DFT results

1. amorphous HfO2 with 6.7 F per nm², etch step *HfF5 + *O + HF(g) + H2O(g) → *HfF5-F + *O-H + H2O(g) (HF splitting its H-F bond over HfF5 and O, with H2O as the proton's relay), at a site where one Hf atom starts bonded to F at 1.89, F at 2.06, F at 2.09, F at 2.15, F at 2.16, O at 1.96 Å, 1.19 nm² cell: HSE06-D3(BJ)//r²SCAN+rVV10 (remark: not checked against measurements; a better way to the gas may need less; one patch of a glass that a learned potential made; one site of one small amorphous model; the surface is metastable, as it has a lower form) energy change on desorption of the gaseous product 0.99 eV
2. diamond(111), with one H on each top C atom, surface C atom (bonded to H and 3 C; level with the surface's top heavy atom; one of 16 alike): HSE06 ΔSCF on r²SCAN+rVV10 geometries vacuum-referenced C 1s core-level binding energy calibrated against one experimental peak 288.35 eV, C 1s binding energy shift relative to the substrate peak 0.13 eV